{"formula": "beta-uranium disilicide", "sg": "#191", "xc": "r2SCAN", "G-modulus [GPa]": 63, "E [GPa]": 156}
{"formula": "BaSrNiWO6", "sg": "#216", "xc": "HSE06, on the structure from r²SCAN+U, of the electrons alone, at long wavelengths", "birefringence": 0.000, "optical refractive index": 2.106}
{"formula": "ThSbSe", "sg": "#129", "xc": "rev-vdW-DF2", "E_form [eV/atom]": -1.29}
{"formula": "chalcostibite CuSbS2", "sg": "Pnma", "xc": "r²SCAN+rVV10", "G-modulus [GPa]": 31, "E [GPa]": 78}
{"formula": "spinel zinc indate", "sg": "#227", "xc": "HSEsol", "net magnetization [μB/atom]": 0.00}
{"formula": "Sc2Rh3Zn", "sg": "P-3m1", "xc": "r²SCAN, with independent particles", "k_film(193 nm)": 2.25, "thin-film refractive index (n) at λ = 193 nm": 1.19}
{"formula": "Bi4Te2S", "sg": "R-3m", "xc": "r²SCAN+D4, with independent particles", "k_film(248 nm)": 2.36, "thin-film refractive index (n) at λ = 248 nm": 0.80}
{"formula": "europium thioaluminate", "sg": "#70", "xc": "r2SCAN", "reflectivity at 58.4 nm (TDDFT) [%]": 5.4, "reflectivity at 30.4 nm (TDDFT) [%]": 0.35, "1/α at 58.4 nm (TDDFT) [nm]": 20.7, "1/α at 30.4 nm (TDDFT) [nm]": 79.3}